## Ta2TiIr (space group Fm-3m)
r2SCAN+SOC results
D(E) averaged from about 0.2 eV below to about 0.2 eV above EF: 0.668 states/eV per atom
mean carrier speed at the Fermi energy: 3.873 10⁵ m/s

## IrRu7 (space group Fm-3m, #225)
PET-MAD-S 1.6 (machine-learned potential) results
bulk elastic modulus: 261 GPa